Computed values

* CeHfGeH (P4/nmm): PBE maximum local moment m_max 0.38 Bohr magnetons, μ_0M_s 0.00 T, abs(P(EF)) 0.0 %, energy gain of the FM state over the most stable alternative spin configuration -3 meV per magnetic atom
* trigonal SrIn₂AsP (P3̄m1): PBE average volume per atom 28.1 Å^3/atom
* orthorhombic Y₅Ni₄ (Immm): r2SCAN formation energy from the elements -0.32 eV per atom
* Ce2FeZn6 (Fm-3m): r2SCAN average volume per atom 19.1 Å^3/atom
* rhombohedral Li₂MnV₃O₈ (R3): r2SCAN+U maximum local moment m_max 3.96 Bohr magnetons, μ_0M_s 0.00 T, energy gain of the FM state over the most stable alternative spin configuration -2 meV per magnetic atom
* tetragonal Tl₂ZnSnTe₄ (I4̄2m): r2SCAN+rVV10 formation energy from the elements -0.37 eV per atom
* YMo3O6 (R3), transition: Curie: r2SCAN+U fit to orders, mean field MFA Curie temperature from a fit to different magnetic orderings 422 K
* orthorhombic CsMgFeS₃ (Cmcm): r2SCAN+rVV10 density ρ 3.47 g/cc, cohesive energy 4.01 eV per atom
* rhombohedral Rb₂K₄SbP (R3̄m): r2SCAN+rVV10 net spin moment 0.00 μB/atom
* hexagonal BaSb₂O₆ (barium antimonate) (P6₃/mcm): r2SCANh formation energy from the elements -2.08 eV per atom
* cubic Ni₇Os₆Be₁₆ (Fm3̄m), spin-paired calculation: r2SCAN density ρ 10.22 g/cc, cohesive energy 5.17 eV per atom, total DOS at the Fermi energy 0.372 per eV per atom
* rhombohedral LaSeI (R3̄m): r2SCAN+D3 average volume per atom 37.6 Å^3/atom